HISS gives Mo2SSe2Te (#6) ((001) plane strained biaxially by -2%) a calculated min. direct gap of 1.764 eV.